DFT results

* BiMnSe2Br, (001) thin film, about 13 Å thick, with Sb for the outermost Bi: PBEsol avg. NN distance rNN 2.611 Å, vertical height h between the lowest and highest atoms 11.05 Å, substituent–host NN distance in the slab 2.530 Å
* Mo5Ta4Ti (space group P4/mmm), (110) surface plane, 4.5 Å film: HSE06 (remark: doubtful: it includes the strain energy of another functional's geometry) γ_surf 2.9 J/m²
* ZrBrCl, Cl-site Se in a sheet, 12.5% Se: HSE06 (remark: doubtful) EA 4.0 eV
* Ir8Pt (space group I4/mmm), (100) surface, 12.2 Å film: r2SCAN avg. NN distance rNN 2.636 Å, distance between the top and bottom atomic planes of the slab 10.63 Å, minimum nearest-neighbour distance 2.582 Å